Simulation summary

TiNi2Al (space group Fm-3m), (110) surface, 8.2 Å film
functional: DFT-PBEsol
surface energy: 2.0 J m-2